First-principles data

aluminum fluoride oxide (Pnma)
functional: r2SCAN
shear elastic modulus: 60 GPa
Young's modulus E: 158 GPa

ScY3O6 (R-3)
functional: r2SCAN
shear elastic modulus: 68 GPa
Young's modulus E: 179 GPa

HfCuGeAs (P4/nmm)
functional: r2SCAN
shear elastic modulus: 75 GPa
Young's modulus E: 188 GPa

BiCaO2I (I4mm)
functional: r2SCAN+rVV10
shear elastic modulus: 29 GPa
Young's modulus E: 73 GPa

Bi4Pd4Zr3 (P-43m)
functional: r2SCAN
shear elastic modulus: 38 GPa
Young's modulus E: 100 GPa

Sc5C (R-3m)
functional: r2SCAN
shear elastic modulus: 38 GPa
Young's modulus E: 96 GPa

Ti2Sr2Sb2OF2 (I4/mmm)
functional: r2SCAN
shear elastic modulus: 44 GPa
Young's modulus E: 110 GPa

CuRh2Y3 (P-3m1)
functional: r2SCAN
shear elastic modulus: 40 GPa
Young's modulus E: 106 GPa

CaLa2Bi2 (P4/mbm)
functional: r2SCAN
shear elastic modulus: 31 GPa
Young's modulus E: 77 GPa

CdGaON (Pca21)
functional: r2SCAN+rVV10
shear elastic modulus: 52 GPa
Young's modulus E: 140 GPa

Mo2NiP (C2/m)
functional: r2SCAN
shear elastic modulus: 100 GPa
Young's modulus E: 267 GPa

Ba3Y4O9 (R32)
functional: r2SCAN
shear elastic modulus: 50 GPa
Young's modulus E: 131 GPa

In3Rh2Lu3 (P-62m)
functional: r2SCAN
shear elastic modulus: 42 GPa
Young's modulus E: 111 GPa

Ni2MgBiO6 (R3)
functional: r2SCAN+rVV10
shear elastic modulus: 69 GPa
Young's modulus E: 182 GPa

In4MgSc3 (I4/mmm)
functional: r2SCAN
shear elastic modulus: 43 GPa
Young's modulus E: 107 GPa

Ti6N5 (C2/m)
functional: r2SCAN
shear elastic modulus: 161 GPa
Young's modulus E: 397 GPa

bismuth orthoniobate (Pnna)
functional: r2SCAN
shear elastic modulus: 35 GPa
Young's modulus E: 92 GPa

Li2SrZn4 (I4/mmm)
functional: r2SCAN
shear elastic modulus: 17 GPa
Young's modulus E: 45 GPa

Hf5Sb4 (I4/m)
functional: r2SCAN
shear elastic modulus: 21 GPa
Young's modulus E: 56 GPa

β-strontium hafnium sulfide
functional: r2SCAN
shear elastic modulus: 43 GPa
Young's modulus E: 110 GPa

Hf3SiC2 (P6_3/mmc)
functional: r2SCAN
shear elastic modulus: 137 GPa
Young's modulus E: 332 GPa

LaWN3 (R3c)
functional: r2SCAN
shear elastic modulus: 57 GPa
Young's modulus E: 155 GPa